Computed values

HSE06 run on triclinic Cl₈Li₂PbRu [P1̄, no. 2] finished: calculated band gap = 1.44 eV
r2SCAN run on hexagonal Hf₅In₃P [P6₃/mcm, no. 193] finished: calculated band gap = 0.00 eV
HSE06 run on monoclinic CuMnSrTe₃ [P2₁/m, no. 11] finished: calculated band gap = 0.00 eV
HSE06 run on rhombohedral BiCoSe₂ [R3̄m, no. 166] finished: calculated band gap = 0.00 eV
HSE06 run on inverse weberite MnVF₅·2H₂O finished: calculated band gap = 3.54 eV
HSE06 run on monoclinic C₃H₇NO₅ [P2₁/c, no. 14] finished: calculated band gap = 6.57 eV
HSE06 run on monoclinic C₁₃H₉ClN₂O₂ [P2₁, no. 4] finished: calculated band gap = 2.84 eV
r2SCAN run on hexagonal CuSiTm [P6₃/mmc, no. 194] (remark: 4f levels left out) finished: calculated band gap = 0.00 eV
HSE06 run on rhombohedral IrRbS₂ [R3m, no. 160] finished: calculated band gap = 2.32 eV
r2SCAN+rVV10 run on orthorhombic CsO₈ [Immm, no. 71] finished: calculated band gap = 0.62 eV
HSE06 run on Pr2NpO6 [Pnnm] (remark: 4f levels left out) finished: calculated band gap = 4.08 eV
HSE06 run on monoclinic Ca₂Li₃O₆Pt [C2/m, no. 12] finished: calculated band gap = 1.08 eV
GW (G0W0 from HSE06) run on CsZn4As3 [P4/mmm] finished: calculated band gap = 0.95 eV
HSE06 run on triclinic C₂₀H₁₄N₄O₄ [P1̄, no. 2] finished: calculated band gap = 2.23 eV
HSE06 run on cubic AgBC₄N₄ [P4̄3m, no. 215] finished: calculated band gap = 5.99 eV
r2SCAN+rVV10 run on tetragonal Br₄SrZn [I4₁/a, no. 88] finished: calculated band gap = 4.04 eV